DFT results

a-In-Ga-O (cation ratio In:Ga = 1:5), O atom (neighbours Ga at 1.88 Å (which has 4 O), Ga at 1.90 Å (4 O), Ga at 1.93 Å (4 O); 3.81 Å from the defect) at an O vacancy (charge +2; the missing O was bonded to 3 Ga; nearest metals Ga at 1.7 Å, Ga at 2.1 Å, Ga at 2.2 Å, Ga at 2.5 Å and Ga at 3.3 Å) by LAK on r2SCAN geometries (remark: such values missed their lab check; a learned potential made the glass) -> NQCC C_Q for ¹⁷O 4.39 MHz, η (EFG) 0.34
a-In-Ga-O (cation ratio In:Ga = 1:1), O atom (neighbours Ga at 1.93 Å (which has 4 O), In at 2.12 Å (4 O), In at 2.18 Å (5 O), In at 2.42 Å (6 O); 2.65 Å from the defect) at an O vacancy with one H 4.3 Å away (charge -1; as H on metal; the missing O was bonded to 1 In and 2 Ga; the metals nearest to the vacant site are Ga at 1.6 Å, Ga at 1.7 Å, In at 1.8 Å, Ga at 2.7 Å and Ga at 4.2 Å) by LAK on r2SCAN geometries (remark: such values missed their lab check; a learned potential made the glass; metals trap two of the electrons, and in HSE06 such forms are almost never as stable as charge +1) -> NQCC C_Q for ¹⁷O 2.95 MHz, η (EFG) 0.24
a-In-Zn-O (cation ratio In:Zn = 2:1), O atom (bonded to 4 In; 2.56 Å from the defect) at interstitial H (charge -1; as H on metal; nearest metals In at 1.8 Å, In at 1.9 Å, Zn at 2.9 Å, In at 3.0 Å and In at 3.2 Å) by HSE06 on r2SCAN geometries (remark: such values missed their lab check; a learned potential made the glass; usually not the lowest form at this charge) -> NQCC C_Q for ¹⁷O -2.79 MHz
amorphous InGaZnO_x (In/Ga/Zn molar ratio 5/1/6), O atom (bonded to 4 In at 2.02 to 2.58 Å), non-defective cell, melt-quench realization 6 by r2SCAN with semicore states (remark: such values missed their lab check; a learned potential made the glass) -> NQCC C_Q for ¹⁷O 3.50 MHz
a-In-Ga-O (cation ratio In:Ga = 1:2), O atom (bonded to 1 In and 2 Ga; 2.79 Å from the defect) at an O vacancy (charge +2; the missing O was bonded to 3 Ga; nearest metals Ga at 2.0 Å, Ga at 2.1 Å, Ga at 2.2 Å, In at 3.2 Å and Ga at 3.7 Å) by DFT (r2SCAN) (remark: such values missed their lab check; a learned potential made the glass; includes a lasting rearrangement of the glass) -> NQCC C_Q for ¹⁷O 4.45 MHz, η (EFG) 0.51
a-Ga-Zn-O (cation ratio Ga:Zn = 2:1), O atom (bonded to 2 Ga and 1 Zn; 2.60 Å from the defect) at an O vacancy (charge 0; the missing O was bonded to 2 Ga and 1 Zn; nearest metals Ga at 1.2 Å, Ga at 1.5 Å, Zn at 2.7 Å, Ga at 3.5 Å and Zn at 3.6 Å) by LAK on r2SCAN geometries (remark: such values missed their lab check; a learned potential made the glass; includes a lasting rearrangement of the glass) -> NQCC C_Q for ¹⁷O 4.85 MHz
amorphous In-Ga-Zn oxide (In:Ga:Zn = 2:3:1), O atom (bonded to 1 In and 2 Ga; 2.79 Å from the defect) at an O vacancy with one H 2.1 Å away (charge -1; as H on metal; the missing O was bonded to 1 In and 2 Ga; the metals nearest to the vacant site are Ga at 1.6 Å, Ga at 1.6 Å, In at 2.3 Å, Ga at 3.5 Å and Ga at 3.8 Å) by DFT (r2SCAN) (remark: such values missed their lab check; a learned potential made the glass; metals trap two of the electrons, and in HSE06 such forms are almost never as stable as charge +1) -> NQCC C_Q for ¹⁷O 5.22 MHz, η (EFG) 0.50
amorphous InGaZnO_x (In/Ga/Zn molar ratio 1/4/1), O atom (bonded to 1 In and 2 Ga at 1.79 to 2.11 Å), non-defective cell, melt-quench realization 3 by r2SCAN with semicore states (remark: such values missed their lab check; a learned potential made the glass) -> NQCC C_Q for ¹⁷O 4.29 MHz
amorphous Ga-Zn oxide (Ga:Zn = 1:1), O atom (bonded to 1 Ga and 2 Zn; 3.54 Å from the defect) at interstitial H (charge -1; as a hydroxyl; nearest metals Ga at 2.4 Å, Ga at 2.6 Å, Zn at 2.7 Å, Ga at 2.8 Å and Ga at 2.8 Å) by LAK on r2SCAN geometries (remark: such values missed their lab check; a learned potential made the glass; metals trap two of the electrons) -> NQCC C_Q for ¹⁷O 4.71 MHz
amorphous InGaZnO_x (In/Ga/Zn molar ratio 2/1/1), O atom (bonded to 4 In at 2.02 to 2.37 Å), non-defective cell, melt-quench realization 8 by r2SCAN with semicore states (remark: such values missed their lab check; a learned potential made the glass) -> NQCC C_Q for ¹⁷O -2.24 MHz
a-In-Zn-O (cation ratio In:Zn = 5:1), O atom (bonded to 3 In at 2.05 to 2.18 Å), non-defective cell, melt-quench realization 6 by LAK on r2SCAN geometries (remark: such values missed their lab check; a learned potential made the glass) -> NQCC C_Q for ¹⁷O 1.78 MHz
a-In-Ga-O (cation ratio In:Ga = 2:1), O atom (bonded to 3 In and 1 Ga; 3.04 Å from the defect) at interstitial H (charge -1; as a hydroxyl; nearest metals In at 2.1 Å, In at 2.4 Å, In at 2.4 Å, In at 2.7 Å and In at 2.8 Å) by DFT (r2SCAN) (remark: such values missed their lab check; a learned potential made the glass; the structure isn't a minimum in HSE06; it may ionize in a larger cell; metals trap two of the electrons, and in HSE06 such forms are almost never as stable as charge +1) -> NQCC C_Q for ¹⁷O -1.54 MHz, η (EFG) 0.75